Calculated properties

## InGa2Te4 [No. 121]
PBEsol results
remark: without LO-TO splitting
highest zone-center phonon: 182 cm-1

## YIn6 [No. 125]
PBEsol results
remark: without LO-TO splitting
highest zone-center phonon: 200 cm-1